DFT results

| Compound | Symmetry | System | Functional | Result |
|---|---|---|---|---|
| orthorhombic CuCrO$_4$ | Cmcm, No. 63 | ε = +1.6% along [100], all other strain components zero | DFT (PBEsol) | spin polarisation near the Fermi level -49.08 %; highest spin magnetic moment among all atomic sites 0.572 μB; strain energy per atom 1.371 meV atom⁻¹; longitudinal stress in uniaxial tension (+) or compression (−) 3.089 GPa |
| monoclinic SrMg$_4$O$_5$ | C2/m, No. 12 | (001) biaxial strain, ε = +4.5% | r2SCAN meta-GGA | lattice parameter along the a axis 10.57 Å; unit cell dimension b 3.193 Å; lattice parameter c 7.827 Å; mass per unit volume 3.827 g cm⁻³; mean nearest-neighbour (NN) spacing 2.089 Å; shortest bond length from Sr to its first coordination sphere 2.413 Å |